Crystal	System	Theory	Remark	Isotropic component of the ¹⁷⁷Hf hyperfine tensor [MHz]	¹⁷⁷Hf dipolar HFC A_dip (A∥ = A_iso + 2A_dip) [MHz]
monoclinic HfO₂	vanadium atom occupying a Hf lattice site, charge 0, spin 1/2, about C1 symmetry, nucleus: Hf with 7 O at 2.04 to 2.24 Å, 3.39 Å from the atom with the most spin	r2SCAN on HSE06 geometries	hardly checked against measurements for such a metal; the isotropic part lacks core polarization	12.9	0.54